First-principles data

Compound, Symmetry, Case, lab value, Theory, Result
antiperovskite Ca3SnO, Pm-3m, (211) surface, -, PBE, surface energy γ 0.87 J m⁻²
rhombohedral calcium uranium oxide Ca₃UO₆, "R3, no. 146", -, -, "PBEsol, harmonic", "minimum PBEsol ω_opt at Γ (< 0 if imaginary) 158 cm⁻¹; PBEsol wavenumber of the highest mode at q = 0 with no LO-TO correction 701 cm⁻¹; lowest phonon frequency at cell-doubling q-points (PBEsol, negative if imaginary) 77 cm⁻¹; most negative phonon frequency (PBEsol, 0 if no imaginary modes) 0 cm⁻¹; highest phonon frequency calculated with PBEsol 706 cm⁻¹; PBEsol mean phonon frequency ⟨ω⟩ 304 cm⁻¹"
orthorhombic Gd₆NiAl₂ intermetallic, "Immm, no. 71", -, -, r2SCAN, net magnetic moment μ 0.00 μB per atom
tetragonal zinc indium sulfide ZnIn₂S₄, "I-4, no. 82", -, "ZnIn2S4 (phase not stated): optical gap = 2.43 eV (powder, direct, hydrothermal microspheres, UV-Vis DRS Tauc plot)", r2SCANh, calculated bandgap energy 2.70 eV
cubic cesium indium gallium fluoride Cs₂InGaF₆, "Fm-3m, no. 225", -, -, r2SCAN, crystallographic density Dx 4.95 g/cc; crystal binding energy relative to isolated atoms 3.98 eV per atom
orthorhombic Li₂CdGeSe₄, "Pmn2₁, no. 31", -, -, HSEsol, formation enthalpy -0.87 eV per atom
tetragonal calcium nickel silicide CaNi₂Si₃, "P4mm, no. 99", -, -, r2SCAN, formation enthalpy -0.51 eV per atom
KNiTeO6, P312, -, -, r2SCAN+rVV10, formation enthalpy -1.08 eV per atom
FeCrF6, P21/c, -, -, r2SCAN+U, crystallographic density Dx 3.69 g/cc; decomposition energy ΔEd (compound minus competing phases) 6 meV/atom
triclinic CsCO₂N₄, "P-1, no. 2", -, -, r2SCAN, crystallographic density Dx 3.16 g/cc; crystal binding energy relative to isolated atoms 4.32 eV per atom
monoclinic KPbFe₂O₃F₃, "Pc, no. 7", -, -, r2SCAN+U, maximum local moment m_max 3.80 Bohr magnetons; magnetization 0.00 T; E(lowest non-FM order) − E(FM) -276.1 meV per magnetic atom
FeInF6, R-3, -, -, r2SCAN, calculated bandgap energy 2.74 eV
monoclinic yttrium phosphide YP₅, "P2₁/m, no. 11", -, -, r2SCAN, net magnetic moment μ 0.00 μB per atom
CoMnO(PO4), C2/c, -, -, r2SCAN+rVV10, maximum local moment m_max 3.23 Bohr magnetons; magnetization 0.00 T; E(lowest non-FM order) − E(FM) -7 meV per magnetic atom
tetragonal CsCr₂NS₂, "P4/mmm, no. 123", -, -, PBE, average volume per atom 19.1 A^3/atom
CaMg4O5, C2/m, -, -, HSE06, calculated bandgap energy 6.08 eV